Computed values

Compound  Space group  expt.  Functional  Spin moment of U [μB]
UB$_2$  P6/mmm  -  revTPSS  0.00
fluorite UO$_2$  -  ordered moment = 1.74 μB (fluorite, for U)  BLYP  1.71
rocksalt UN  -  ordered moment = 0.75 μB (NaCl type, for U, extrapolated to 0 K, neutron diffraction)  LAK  1.77
rocksalt UO  -  -  AM05  1.40
Al$_3$U  Pm-3m  -  r2SCANh  2.41
U3Si  I4/mcm  -  DFT (LDA)  0.00
USi$_2$  I4$_1$/amd  -  rev-vdW-DF2  1.66
Ru$_2$USi$_2$  I4/mmm  ordered moment = 0.03 μB (CeCu2Si2 type, for U)  r2SCAN0  2.46